First-principles data

compound  case  functional  remark  result
hexagonal Al0.67Sc0.33N (layered, basal planes fixed flat) with site occupancies of 4.17% Be (cation) and 4.17% O (anion)  relaxed lattice parameters and positions (zero stress), one Al30Sc16Be2N46O2 SQS, no configurational averaging  LDA  not checked against measurements  a-axis length 3.396 Å; c-axis lattice parameter 4.232 Å
wurtzite AlN with Er on 8.33% of the cation sites  stress-free, one quasi-random Al44Er4N48 cell  r²SCAN+rVV10  not checked against measurements  a-axis length 3.163 Å; c-axis lattice parameter 5.018 Å
(Sr, Hf)-codoped w-AlN with Sr on 4.17% and Hf on 4.17% of cation sites  relaxed lattice parameters and positions (zero stress), one Al44Sr2Hf2N48 SQS, no configurational averaging  LDA  not checked against measurements  a-axis length 3.144 Å; c-axis lattice parameter 4.989 Å
wurtzite Al0.75Sc0.25N with Si on 6.25% of the cation sites and compensating vacancies on 2.08% of the cation sites  (0001) film at +2% biaxial strain, one quasi-random Al32Sc12Si3N48 cell  r2SCAN  not checked against measurements  a-axis length 3.280 Å; c-axis lattice parameter 4.904 Å
wurtzite GaN with Zn on 8.33% of the cation sites and O on 8.33% of the anion sites  stress-free, one quasi-random Ga44Zn4N44O4 cell  PBEsol  not checked against measurements  a-axis length 3.188 Å; c-axis lattice parameter 5.192 Å
B-doped rocksalt Al0.67Sc0.33N with 4.17% of the cation sites substituted  relaxed lattice parameters and positions (zero stress), one Al30Sc16B2N48 SQS, no configurational averaging  LDA  not checked against measurements  a-axis length 4.183 Å
wurtzite Al0.67Sc0.33N containing 8.33 at.% boron relative to total cations  relaxed lattice parameters and positions (zero stress), one Al28Sc16B4N48 SQS, no configurational averaging  r²SCAN+rVV10  not checked against measurements  a-axis length 3.245 Å; c-axis lattice parameter 4.920 Å
bulk hcp Zr  no applied stress  r²SCAN+rVV10  not checked against measurements  lattice constant a 3.236 Å; lattice constant c 5.140 Å